Simulation summary

- SiC (polytype 4H, P63mc) with 3.8×10²⁰ cm⁻³ of N impurities at 0.781% occupancy of the C sublattice, periodically repeated neutral dopants, h site coordinated by 4 Si, r2SCAN lattice constants of the pristine host, site symmetry 3m, no SOC: LAK on r2SCAN geometries (remark: not checked against measurements; another form is close in energy, and other methods may prefer it) ΔE_VBM (doped minus undoped, host cores aligned) -0.016 eV, fraction of spectral weight preserved at the valence band edge 99 %, N contribution to the valence band maximum 0.1 %, doping-induced conduction band edge shift (aligned at the host cores) -0.031 eV, spectral weight retained by the conduction band edge 90 %, nitrogen character of the conduction band edge 0.6 %
- atomic O adsorbed on 4H-SiC(0001), with one OH on each top Si atom, coverage 1.02 per nm², reacted: O2H (with OH from the surface, on Si): HSE06-D3//r2SCAN+rVV10 (remark: not checked against measurements; an idealized termination; other products may be lower) energy of reactive adsorption from the gas phase, negative for exothermic adsorption -1.34 eV